Q: What does r2SCAN meta-GGA give for Ga3PdSc2 (space group P3m1) (remark: without LO-TO splitting)?
A: The highest-frequency Γ mode without LO–TO splitting is 238 cm^-1.

Task: estimate the HISS result for In5NP4 (space group R3m).
Answer: cell volume per atom 23.0 Å3/atom

Task: estimate the optB88-vdW result for In3Fe2 (space group P-3m1).
Answer: net magnetization 0.86 μB/atom

Task: estimate the HSE06 hybrid DFT result for ordered CdS0.25Se0.75 (space group R3m) (under biaxial strain of +2% in the (0001) plane, other dimensions fixed).
Answer: theoretical smallest direct gap 1.461 eV, strain energy 8.107 meV atom⁻¹ and average in-plane normal stress (+ tensile, − compressive) 2.216 GPa